Calculated properties

According to PET-MAD-S 1.6 (machine-learned potential), CdPb$_{3}$Se$_{3}$Te in R3m (remark: without LO-TO splitting) has a maximum zone-center phonon frequency (no LO-TO splitting) of 170 cm-1.

At the DFT-r2SCAN level, MnIr2 in Cmmm (+3.6% uniaxial strain along [010]) (remark: without LO-TO splitting) shows a maximum zone-center phonon frequency (no LO-TO splitting) of 236 cm-1.

At the SevenNet-l3i5+D3(BJ) (machine-learned potential) level, BaCaFSb in P4/nmm (at the lattice parameters of BaCaAsF) (remark: without LO-TO splitting) shows a maximum zone-center phonon frequency (no LO-TO splitting) of 259 cm-1.

According to DFT-PBEsol, Sr$_{2}$GeO$_{4}$ (strontium orthogermanate) in I4/mmm (+0.5% (001) biaxial strain) (remark: without LO-TO splitting) has a maximum zone-center phonon frequency (no LO-TO splitting) of 586 cm-1.

At the rVV10 level, C$_{6}$N$_{6}$O$_{3}$ in P6$_{3}$/m (at 4 GPa) (remark: without LO-TO splitting) shows a maximum zone-center phonon frequency (no LO-TO splitting) of 2190 cm-1.

At the DFT-PBEsol level, NOSb in Cc (remark: without LO-TO splitting) shows a maximum zone-center phonon frequency (no LO-TO splitting) of 843 cm-1.

At the DFT-PBEsol level, Br$_{4}$InKTl$_{2}$ in P2/m ((100) in-plane biaxial strain of -2.4%, no out-of-plane cell relaxation) (remark: without LO-TO splitting) shows a maximum zone-center phonon frequency (no LO-TO splitting) of 132 cm-1.

At the MACE-MPA-0+D3(BJ) (machine-learned potential) level, bismuthinite (bismuth trisulfide) in Pnma (+0.75% (100) biaxial strain) (remark: without LO-TO splitting) shows a maximum zone-center phonon frequency (no LO-TO splitting) of 299 cm-1.

At the DFT (LDA) level, AsClSr$_{2}$ in R$\bar{3}$m (+1% (0001) biaxial strain) (remark: without LO-TO splitting) shows a maximum zone-center phonon frequency (no LO-TO splitting) of 165 cm-1.

According to SevenNet-l3i5 (machine-learned potential), BaPdInAl2 in I4mm (remark: without LO-TO splitting) has a maximum zone-center phonon frequency (no LO-TO splitting) of 238 cm-1.

At the r2SCAN+D3(BJ) level, LiYCl4 in C2/m (remark: without LO-TO splitting) shows a maximum zone-center phonon frequency (no LO-TO splitting) of 312 cm-1.

According to DFT-HSE06, LaHf2Al4 in I4/mmm (remark: without LO-TO splitting) has a maximum zone-center phonon frequency (no LO-TO splitting) of 329 cm-1.

At the DFT-r2SCAN level, LaYPt2 in Amm2 (-0.8% biaxial strain in the (001) plane) (remark: without LO-TO splitting) shows a maximum zone-center phonon frequency (no LO-TO splitting) of 149 cm-1.

At the DFT-r2SCAN level, Ba$_{2}$HN$_{2}$ in C2/c (+1% (001) biaxial strain) (remark: without LO-TO splitting) shows a maximum zone-center phonon frequency (no LO-TO splitting) of 1306 cm-1.

At the rVV10 level, AlFSe in C2/m (remark: without LO-TO splitting) shows a maximum zone-center phonon frequency (no LO-TO splitting) of 682 cm-1.

At the r2SCAN+D3(BJ) level, Na2SiSO6 in R3 (remark: without LO-TO splitting) shows a maximum zone-center phonon frequency (no LO-TO splitting) of 913 cm-1.

According to PET-OMAD-S (machine-learned potential), AlIn$_{2}$Sc in P4/mmm (remark: without LO-TO splitting) has a maximum zone-center phonon frequency (no LO-TO splitting) of 237 cm-1.

At the DFT-PBEsol level, S$_{4}$TeZn$_{5}$ in I$\bar{4}$m2 (remark: without LO-TO splitting) shows a maximum zone-center phonon frequency (no LO-TO splitting) of 318 cm-1.

At the PET-OMat-S (machine-learned potential) level, VFe3Se4 in P-43m (remark: without LO-TO splitting) shows a maximum zone-center phonon frequency (no LO-TO splitting) of 297 cm-1.

At the DFT-r2SCAN level, Li$_{2}$S$_{3}$Si in Cmc2$_{1}$ (at 8 GPa) (remark: without LO-TO splitting) shows a maximum zone-center phonon frequency (no LO-TO splitting) of 636 cm-1.

At the DFT-r2SCAN level, AsGa$_{2}$In$_{2}$P$_{2}$Sb in P2 (+2% (100) biaxial strain) (remark: without LO-TO splitting) shows a maximum zone-center phonon frequency (no LO-TO splitting) of 305 cm-1.

According to PET-OMat-S+D3(BJ) (machine-learned potential), Cu2ZnSiSSe3 in Cm (+1.6% biaxial strain in the (001) plane) (remark: without LO-TO splitting) has a maximum zone-center phonon frequency (no LO-TO splitting) of 448 cm-1.

According to PET-OMat-S (machine-learned potential), SrCuZnGa in R3m (remark: without LO-TO splitting) has a maximum zone-center phonon frequency (no LO-TO splitting) of 198 cm-1.

In the lab, GeO2 (P42/mnm) shows a highest zone-centre phonon of 870 cm⁻¹ (rutile, single crystal, B2g, Raman). At the DFT-PBEsol level, tetragonal germanium oxide (remark: without LO-TO splitting) shows a maximum zone-center phonon frequency (no LO-TO splitting) of 817 cm-1.

According to DFT-HSE06, B11 TiAg in P4/nmm (+0.8% uniaxial strain along [110]) (remark: without LO-TO splitting) has a maximum zone-center phonon frequency (no LO-TO splitting) of 317 cm-1.

According to SevenNet-l3i5 (machine-learned potential), BeAg2TiSe4 in I-42m (remark: without LO-TO splitting) has a maximum zone-center phonon frequency (no LO-TO splitting) of 439 cm-1.

At the rigid-ion Morse (force field) level, SrMgO2 in P3121 (remark: without LO-TO splitting) shows a maximum zone-center phonon frequency (no LO-TO splitting) of 665 cm-1.

According to r2SCAN+D3(BJ), At$_{4}$La$_{4}$OSe$_{3}$ in Cm (remark: without LO-TO splitting) has a maximum zone-center phonon frequency (no LO-TO splitting) of 397 cm-1.

According to PET-OMat-S (machine-learned potential), HfNiSi$_{3}$Zr in Amm2 (remark: without LO-TO splitting) has a maximum zone-center phonon frequency (no LO-TO splitting) of 358 cm-1.

At the r2SCAN+D3(BJ) level, TaSe$_{2}$ (tantalum(IV) selenide) in R$\bar{3}$m (uniaxial [11$\bar{2}$0] strain of -2.25%, laterally clamped) (remark: without LO-TO splitting) shows a maximum zone-center phonon frequency (no LO-TO splitting) of 274 cm-1.

According to DFT-r2SCAN, Ag$_{2}$C$_{3}$CuN$_{3}$S$_{3}$ in Cm (+2.4% (001) biaxial strain) (remark: without LO-TO splitting) has a maximum zone-center phonon frequency (no LO-TO splitting) of 2202 cm-1.

According to r2SCAN+D3(BJ), N$_{3}$SO$_{2}$F (sulfuryl azide fluoride) in Cc (at 1.5 GPa) (remark: without LO-TO splitting) has a maximum zone-center phonon frequency (no LO-TO splitting) of 2287 cm-1.